With DFT-r2SCAN, we obtain for an interstitial Cu atom ($\mathrm{Cu_{i}}$) in monoclinic HfO$_{2}$ (P2$_{1}$/c, #14) (net spin 0 μB at charge +3 and 1 μB at charge +2) (remark: such energies were too low in their lab check) a vertical emission energy for radiative capture of an electron by the defect in charge state +3 of 3.35 eV.